Simulation summary

According to HSE06, Zn2B2O5 (P-1, No. 2) has an optical dielectric constant of 3.10, a RI of 1.76, a birefringence of 0.091, an optical reflectivity at photon energies below Eg of 0.076 and an electronic dipole polarizability of 8.52 Å³ per formula unit. According to HSE06, CsTe2O6 (R-3m, No. 166) has an optical dielectric constant of 5.12, a RI of 2.26, a birefringence of 0.309, an optical reflectivity at photon energies below Eg of 0.150 and an electronic dipole polarizability of 19.6 Å³ per formula unit.